DFT results

Nb3As [P42/n] was studied in DFT (r2SCAN), where its theoretical band gap equals 0.00 eV. When it is measured, the band gap is 0 eV (Ti3P type, a metal, no gap).
Within hybrid DFT (HSE06), LuIrO4 [Pnnm] is found to have a theoretical band gap of 1.98 eV.
Within DFT (r2SCAN), Ti5GeSb2 [I4/mcm] is found to have a theoretical band gap of 0.00 eV.
Within r²SCAN+rVV10, ZrTa2O7 [P21/c] is found to have a theoretical band gap of 3.32 eV.